PET-MAD-S 1.6 (machine-learned potential) run on rhombohedral ordered In0.5Al0.5Bi in #166, (11-20) surface, 8.5 Å thin film finished: surface energy = 0.35 J/m²
optB86b-vdW run on rhombohedral ordered Ge0.5Si2.5N4 in #166, neutral Si vacancy (4-fold site), supercell size: 28 atoms, reference: pure elements (remark: doubtful: it includes the strain energy of another functional's geometry) finished: formation energy = 10.17 eV